First-principles data

At the DFT-PBEsol level, the (100) surface of CaZnAl (Imm2) (4.5 Å film) shows a surface energy of 1.05 J/m2.

According to r²SCAN+rVV10, the Sn_Ta defect in 1T-TaS2 (sublattice concentration 1/18) (remark: doubtful: the cells may differ in a second way, such as a distortion that only some of them made, so their differences needn't come from the stated change) has a density of states within about 0.4 eV of the Fermi level of 0.421 states/eV per atom.

According to optB86b-vdW, the neutral V_Al defect (site 2 of 4) in monoclinic TiAl7 (C2/m, #12) (32-atom host supercell, Al-rich regime) (remark: doubtful: it includes the strain energy of another functional's geometry) has a formation energy of 0.64 eV.

At the r²SCAN+SOC level, In substituting for Hg (site 3 of 3) in BeHg3S4 (P1) (1 in 12) (remark: doubtful: it includes the strain energy of another functional's geometry) shows a substitution energy of -0.54 eV.

According to DFT-PBEsol, Y substituting for La in LaRu2AlO6 (Pmn21) (1 in 4) has a lattice constant a of 7.536 Å, a lattice constant b of 5.523 Å, a lattice constant c of 5.119 Å, a mean distance from the doped site to its 8 nearest neighbours of 2.398 Å and a change in volume per atom of -1.113 %.

At the DFT-HSE06 level, a (10-10)-oriented hexagonal Ta2RuFe3 surface (P63/mmc, #194) (12.4 Å thick film) (remark: doubtful: it includes the strain energy of another functional's geometry) shows a surface energy of 2.50 J/m2.

At the r²SCAN+SOC level, a (100)-oriented tetragonal SrAg3Ga surface (I4mm, #107) (9.4 Å thick film) shows a surface energy of 0.79 J/m2.

According to PET-MAD-S 1.6 (machine-learned potential), AgAu3Hg4S4 (P-1) has a formation energy of -0.19 eV/atom.

According to DFT-HSE06, triclinic NbSi7N8O4 (P1, #1) (near configuration) has a lattice constant a of 7.355 Å, a lattice constant b of 7.538 Å, a lattice constant c of 9.154 Å and a shortest distance between the two Nb atoms of 2.812 Å.

According to DFT-PBEsol, the Sn_As defect in orthorhombic In4P3As (Pmm2, #25) (sublattice concentration 1/4) has a theoretical gap between filled and empty levels of 0.000 eV.

At the DFT (LDA) level, a (110)-oriented monoclinic Pd4CuIn surface (C2/m, #12) (10.4 Å thick film) shows a work function of 4.93 eV.

At the DFT (LDA) level, a (100)-oriented orthorhombic In3Se2 surface (Fdd2, #43) (12.1 Å thick film) (remark: doubtful) shows a work function of 4.86 eV.